Simulation summary

double perovskite Sr₂CrTaO₆(100) slab; r²SCAN+U; surface energy: 1.4 J/m2
Mg(SH)Cl (P6₃mc); r²SCAN+rVV10; magnetic moment: 0.0 μB/atom
Sr₃P₁₄ (P2₁/c); HSE06; theoretical least direct gap: 2.58 eV
TaPt (Pmma); r²SCAN; bulk modulus: 263 GPa
La3In5O12 (Ia-3d), (110) surface; r²SCAN; ionization potential: 5.8 eV
MgFeGaO4 (Imma), (110) surface; r²SCAN; surface energy: 1.3 J/m2
HfTaC₂ (R3̄m); r²SCAN, from the Fermi surface; mean plasma frequency: 6.43 eV
Sc₂UO₆ (P4₂/mnm); r²SCAN; bulk modulus: 170 GPa
Cu₂MgSiSeS₃ (Cm); TASK; theoretical excess of the least direct gap over the band gap in TASK: 0.00 eV
K2TeO3 (P-3); G₀W₀@r²SCAN; theoretical excess of the least direct gap over the band gap by G0W0, before the exciton: 0.23 eV
rocksalt strontium sulphide(100) slab (Fm3̄m); r²SCAN+rVV10; ionization potential: 4.8 eV
baddeleyite-type NbON (P21/c), temperature: 300; Boltzmann equation in PET-MAD, on a structure that the potential relaxed and DFT didn't; mean lattice thermal conductivity at 300 K by the Boltzmann equation in a learned potential: 18.72 W/(m K); lattice thermal conductivity in its best direction at 300 K by the Boltzmann equation in a learned potential: 19.89 W/(m K); lattice thermal conductivity in its worst direction at 300 K by the Boltzmann equation in a learned potential: 17.55 W/(m K); ratio of the best direction's lattice thermal conductivity to the worst's at 300 K by the Boltzmann equation in a learned potential: 1.13; mean lattice thermal conductivity with one isotope of each element at 300 K by the Boltzmann equation in a learned potential: 18.73 W/(m K); mean width of the phonons, as a share of their frequency, at 300 K by the Boltzmann equation in a learned potential: 1.06 %
Nb2Pd3Se8 (Pbam); perturbation theory (r²SCAN); electronic permittivity, as AMSET was given it: 13.3
YTaGe (P4/nmm); r²SCAN+rVV10; volume: 21 Å³/atom
CaNiPd3O8 (R-3m); Meep, on r²SCAN with the gap of HSE06; contrast of the mask's dense lines: 97.8 %; mask's difference in best focus between two pitches: 5.6 nm
B2 FeCo (Pm3̄m); r²SCAN; mean ε2 of the transitions between bands from 800 to 2500 nm: 12.4; mean absorption of a small sphere in water from 700 to 1350 nm: 6.4 μm² per μm³; mean absorption of a small sphere in water from 400 to 700 nm: 13.3 μm² per μm³
Na2ZnGeO4 (Pc), (032) surface; r²SCAN (remark: may be polar); surface energy: 0.8 J/m2
LiBeAs (P4/nmm), bands: hse06, direction: fastest, kelvin: 300, field: 100, length: 50, screening: 0.0133; ensemble Monte Carlo (on r²SCAN's valleys corrected by HSE06, with an input set by hand) (remark: with an input chosen by hand); electron mobility along the field by Monte Carlo: 1200 cm²/(V s)
KLaSi(CN₂)₄ (P2₁2₁2); r²SCAN+rVV10 with the gap of HSE06, with independent particles; highest principal long-wave refractive index: 2.01; energy of the single oscillator that stands for its dispersion: 8.0 eV
Th₄Co₃Sb₈ (P4̄m2); r²SCAN+rVV10; bulk modulus: 94 GPa
Be₄Se₃S (P4̄m2); a fit to the RPA's screening (on r²SCAN's bands); inverse range of the screening: 1.29 Å⁻¹
In₂GaP₃(001) slab (I4̄m2); r²SCAN; surface energy: 1.0 J/m2
ScSi (scandium monosilicide) (Pnma); r²SCAN; volume: 18 Å³/atom
CaMg₂N₂ (calcium magnesium nitride) (P3̄m1); DD-RSH-CAM; theoretical excess of the least direct gap over the band gap by DD-RSH-CAM: 0.00 eV